DFT results

| Crystal | Case | Functional | Remark | Segregation energy referenced to the identical defect in bulk WSi2 (negative values favor segregation) [eV] |
|---|---|---|---|---|
| diffusion of the Si self-interstitial along the (103)[010] symmetric tilt grain boundary in C11b WSi2 | - | DFT (PBEsol) | not checked against measurements | -1.65 |
| diffusion of the W vacancy along the coincidence interface of tetragonal WSi2(110) with Ti-terminated TiN(111) | 4:9 supercell match, relative rotation 0.2°, with the strain (1.2% and 0.4%) applied to TiN | DFT (r2SCAN) | this method missed its lab check; an idealized interface | -1.84 |